DFT results

| crystal | symmetry | system | method | result |
|---|---|---|---|---|
| monoclinic MoIrCuAl₃ | P2/m, no. 10 | - | SevenNet-0 (machine-learned potential) | energy of formation -0.34 eV per atom |
| orthorhombic NbWSbP | Imm2, no. 44 | in the unit cell of NbWAsP | LDA | density of states within about 0.2 eV of the Fermi level 0.367 states/eV per atom; mean Fermi velocity 5.179 10⁵ m/s |